First-principles data

crystal & symmetry & system & method & remark & result \\
\hline
Be2CdSe3 & Fdd2 & (010) surface, 5.8 Å film & HSE06 & - & computed band gap 3.15 eV \\
Hf3Au2CuAl3 & P-62m & (10-10) surface, 11.6 Å film & PET-MAD-S 1.6 (machine-learned potential) & - & surface energy 1.99 J/m2 \\
Rh$_2$In$_2$Sn & P$\bar{3}$m1 & - & PET-OMAD-S (machine-learned potential) & - & elastic constant C44 48.40 GPa; Poisson's ratio (Hill average) 0.326; longitudinal speed of sound in a polycrystal 4.408 km/s; transverse speed of sound in a polycrystal 2.238 km/s; elastic Debye temperature 280.4 K \\
Y2Pt9Sb & P4/mmm & Ti substituting for Y, 1 in 4 & AM05 & doubtful: it includes the strain energy of another functional's geometry & substitution energy 0.52 eV \\
Pb8S4Te3Se & - & sheet & PBEsol & - & formation energy -0.33 eV/atom \\
Pd$_2$Ni & C2/m & Au dopant on a Pd site (Au$_{Pd}$) (12-fold site), 1 in 24 & PBEsol & - & substitution energy -0.02 eV \\
SnGe$_4$Si$_9$ & R3m & neutral Si vacancy (V$_{Si}$) (site 3 of 9), 42-atom cell, from the pure elements & PET-OMat-S (machine-learned potential) & - & formation energy 3.47 eV \\
MgRh2Si & Fm-3m & (110) surface, 10.5 Å film & HSE06 & - & computed band gap 0.00 eV \\
purple plague (AuAl$_2$) & Fm$\bar{3}$m & Fe dopant on an Al site (Fe$_{Al}$), 1 in 16 & AM05 & - & density of states within about 0.4 eV of the Fermi level 0.365 states/eV per atom; spin polarisation near the Fermi level -10.24 %; net spin moment of the cell 2.791 μB; largest spin moment on one atom 2.864 μB \\
Ta$_2$VMn$_2$Co & Cmcm & - & SevenNet-0 (machine-learned potential) & - & transverse speed of sound in a polycrystal 1.716 km/s; elastic Debye temperature 243.1 K \\
ZrSSe & Pm & Nb dopant on a Zr site (Nb$_{Zr}$) (next to 4 S and 2 Se), 1 in 8 & PBEsol & doubtful: it includes the strain energy of another functional's geometry & substitution energy 1.99 eV \\
Sc10Sb3As3 & P-62m & neutral Sc-on-As antisite, 32-atom cell, from the pure elements & PBEsol & - & formation energy 4.03 eV \\
Bi$_2$AsTe & R$\bar{3}$m & - & HSE06 & doubtful: it includes the strain energy of another functional's geometry & formation energy 0.00 eV/atom \\
(110)-oriented Hf$_3$ZrCo$_2$ surface & Pmc2$_1$ & 11.4 Å film & HSE06 & - & density of states within about 0.2 eV of the Fermi level 0.518 states/eV per atom \\
PdCu8 & I4/mmm & - & r2SCAN & - & formation energy -0.04 eV/atom \\
PoHgSe$_2$ & C2/m & - & HSE06+D3 & - & mean spacing of the layers 3.818 Å \\
Cu2CdSiS3Se & Cm & (010) surface, 7.7 Å film & HISS & - & ionization energy 6.91 eV \\
(10$\bar{1}$0)-oriented CsNa$_2$Bi surface & P$\bar{3}$m1 & 9.7 Å film & PET-OMAD-S (machine-learned potential) & - & surface energy 0.27 J/m2 \\
Al$_4$PAsSb$_2$ & P3m1 & neutral Sb vacancy (V$_{Sb}$) (site 2 of 2), 32-atom cell & r2SCAN & - & mean outward shift of the defect site's first shell of neighbours -0.115 Å; largest shift of a host atom 0.762 Å \\
La2NSeF & C2/m & - & HSE06 & - & volume 22.1 Å³/atom \\
La2VIr4Si3 & P-4m2 & neutral Ir vacancy (site 2 of 3), 30-atom cell, from the pure elements & HSE06 & doubtful: it includes the strain energy of another functional's geometry & formation energy 3.15 eV \\
(111)-oriented HoIn$_3$ surface & Pm$\bar{3}$m & 5.3 Å film & r2SCAN & - & spin polarisation near the Fermi level -55.57 %; largest spin moment on one atom 3.579 μB \\
(010)-oriented Sr$_3$ZnIn surface & Cmcm & 10.8 Å film & PBEsol & - & surface energy 0.34 J/m2 \\
1T-TiS$_2$ & P$\bar{3}$m1 & vanadium dopant on a Ti site, 1 in 9 & B1WC & doubtful: the moment doesn't fit the electron count, so bands are partly filled on this k-mesh & computed gap between filled and empty levels 0.000 eV; net spin moment of the cell 1.25 μB; largest spin moment on one atom 1.274 μB \\